{"formula": "(10-14) FeCl₂", "case": "reaction Fe(PMe3)* + 2 Cl* → Fe vacancy + FeCl2(PMe3)(g) at a top Fe atom (originally bonded to 5 Cl), in-plane supercell area: 1.50 nm2", "xc": "RPBE//r²SCAN+rVV10", "remark": "not checked against measurements; includes a rearrangement of the surface; its electronic state is in doubt; the vacancy's form may be peculiar to r2SCAN+rVV10", "desorption energy of the etch product [eV]": -0.32}
{"formula": "Cu(111) slab with an adatom", "case": "reaction CuCl(CNCH3)* → CuCl(CNCH3)(g) at the added Cu atom (originally bonded to 3 Cu), in-plane supercell area: 1.37 nm2", "xc": "r²SCAN+rVV10", "remark": "not checked against measurements", "desorption energy of the etch product [eV]": 1.84}
{"formula": "(001) SnF₄", "case": "reaction SnCl4* → Sn vacancy + SnCl4(g) at a top Sn atom (originally bonded to 6 F), in-plane supercell area: 1.65 nm2", "xc": "ωB97M-V//r²SCAN+rVV10", "remark": "not checked against measurements; a state may be metastable", "desorption energy of the etch product [eV]": 1.82}
{"formula": "(10-14) MgCl₂", "case": "reaction Mg(acac)* + Cl* → Mg vacancy + MgCl(acac)(g) at a top Mg atom (originally bonded to 5 Cl), in-plane supercell area: 1.56 nm2", "xc": "ωB97M-V//r²SCAN+rVV10", "remark": "not checked against measurements", "desorption energy of the etch product [eV]": 2.91}
{"formula": "fluorinated monoclinic ZrO2(-111), with 18.0 F per nm²", "case": "reaction Zr(hfac)4* → Zr vacancy + Zr(hfac)4(g) at a top Zr atom (originally bonded to already come out onto the surface, 6.4 Å from its site, and has 6 F), in a rebuilt form of the surface, 1.33 nm² cell", "xc": "rev-vdW-DF2//r²SCAN+rVV10", "remark": "not checked against measurements; crowded by its periodic images; the surface has many rebuilt forms, and lower ones may exist; the surface is metastable, as it has a lower form", "desorption energy of the etch product [eV]": 1.44}
{"formula": "fluorinated β-Ga₂O₃ (010) surface with an F coverage of 11.6 nm⁻²", "case": "reaction Ga(NH3)2* + 3 F* → Ga vacancy + GaF3(NH3)2(g) at a top Ga atom (originally bonded to 3 F and 2 O), in-plane supercell area: 1.37 nm2", "xc": "r²SCAN+rVV10", "remark": "not checked against measurements; a state may be metastable; the surface is metastable, as it has a lower form", "desorption energy of the etch product [eV]": 4.80}
{"formula": "fluorinated α-Al₂O₃ (0001) surface with an F coverage of 10.2 nm⁻²", "case": "reaction Al(HCOO)2* + F* → Al vacancy + AlF(HCOO)2(g) at a top Al atom (originally bonded to 3 F and 3 O), for a reconstructed variant of the surface, lateral cell area 1.37 nm²", "xc": "HSE06-D3(BJ)//r²SCAN+rVV10", "remark": "not checked against measurements; the starting site has a lower form; the surface has many rebuilt forms, and lower ones may exist", "desorption energy of the etch product [eV]": 5.87}
{"formula": "fivefold-coordinated site on ScF₃(100)", "case": "reaction Sc(CH3)* + 2 F* → Sc vacancy + ScF2(CH3)(g) at a top Sc atom (originally bonded to 5 F), in-plane supercell area: 1.62 nm2", "xc": "HSE06-D3(BJ)//r²SCAN+rVV10", "remark": "not checked against measurements; a state may be metastable; the vacancy's form may be peculiar to r2SCAN+rVV10", "desorption energy of the etch product [eV]": 5.44}
{"formula": "β-ZrF₄ (-111) surface", "case": "reaction Zr(hfac)2* + 2 F* → Zr vacancy + ZrF2(hfac)2(g) at a top Zr atom (originally bonded to 6 F), in-plane supercell area: 1.80 nm2", "xc": "r²SCAN+rVV10", "remark": "not checked against measurements", "desorption energy of the etch product [eV]": 2.35}
{"formula": "(10-14) CoCl₂", "case": "reaction Co* + 2 Cl* → Co vacancy + CoCl2(g) at a top Co atom (originally bonded to 5 Cl), in-plane supercell area: 1.49 nm2", "xc": "HSE06-D3(BJ)//r²SCAN+rVV10", "remark": "not checked against measurements", "desorption energy of the etch product [eV]": 3.03}
{"formula": "amorphous HfO₂ surface with an F coverage of 6.7 nm⁻²", "case": "reaction Hf(C2H5)4* → Hf vacancy + Hf(C2H5)4(g) at a top Hf atom (originally bonded to 5 F and 1 O), in-plane supercell area: 1.19 nm2", "xc": "r²SCAN+rVV10", "remark": "not checked against measurements; a state may be metastable; one patch of a glass that a learned potential made; the surface is metastable, as it has a lower form", "desorption energy of the etch product [eV]": 3.08}
{"formula": "α-AlF3(01-12) with one added AlF3 unit", "case": "reaction Al(NMe2)3* → Al(NMe2)3(g) at the added Al atom (originally bonded to 5 F), 1.92 nm² cell", "xc": "RPBE//r²SCAN+rVV10", "remark": "not checked against measurements", "desorption energy of the etch product [eV]": 1.17}
{"formula": "(010) YF₃", "case": "reaction YH3* → Y vacancy + YH3(g) at a top Y atom (originally bonded to 8 F), in-plane supercell area: 1.66 nm2", "xc": "rev-vdW-DF2//r²SCAN+rVV10", "remark": "not checked against measurements", "desorption energy of the etch product [eV]": 6.04}
{"formula": "fluorine-terminated m-ZrO₂(-111) with a F surface density of 18.0 nm⁻²", "case": "reaction Zr(acac)* + 3 F* → Zr vacancy + ZrF3(acac)(g) at a top Zr atom (originally bonded to already come out onto the surface, 6.4 Å from its site, and has 6 F), for a reconstructed variant of the surface, lateral cell area 1.33 nm²", "xc": "ωB97M-V//r²SCAN+rVV10", "remark": "not checked against measurements; includes a rearrangement of the surface; the surface has many rebuilt forms, and lower ones may exist; the surface is metastable, as it has a lower form", "desorption energy of the etch product [eV]": 3.26}
{"formula": "glassy GaF₃", "case": "reaction GaCl2* + F* → Ga vacancy + GaFCl2(g) at a top Ga atom (originally bonded to 5 F), in-plane supercell area: 1.39 nm2", "xc": "RPBE//r²SCAN+rVV10", "remark": "not checked against measurements; a state may be metastable; one site of one small amorphous model", "desorption energy of the etch product [eV]": 1.17}
{"formula": "fluorinated bixbyite In₂O₃(111) with 3.4 F/nm²", "case": "reaction In(OCH3)3* → In vacancy + In(OCH3)3(g) at a top In atom (originally bonded to 3 O and 3 F), in-plane supercell area: 1.78 nm2", "xc": "RPBE//r²SCAN+rVV10", "remark": "not checked against measurements", "desorption energy of the etch product [eV]": 3.91}